DFT results

InGaZnO4 (R3m) with Pb on 6.25% of the In sites (7.7×10²⁰ cm⁻³), crystal with Ga and Zn in separate layers, periodic array of neutral dopants, at the undoped r2SCAN lattice, no spin-orbit coupling; TASK on r²SCAN geometries (remark: not checked against measurements); theoretical mean energy of the majority-spin Pb s level in the gap relative to the VBM: 1.54 eV; theoretical majority-spin Pb s gap-level bottom above the VBM: 1.41 eV; theoretical top of the majority-spin-channel Pb s defect band in the gap, referenced to the VBM: 1.56 eV; occupation of the in-gap Pb s level in the majority-spin channel: 100 %; share on Pb of the majority-spin Pb s level in the gap: 36 %